First-principles data

H diffusion along the Σ5 (310)[001] symmetric tilt grain boundary in fcc Al; GGA-PBEsol (remark: the same calculation in r2SCAN missed its lab check); relative stability of substitutional H (energy above the lowest-energy H state there): 0.67 eV; interstitial H energy relative to the most stable H site there: 0.00 eV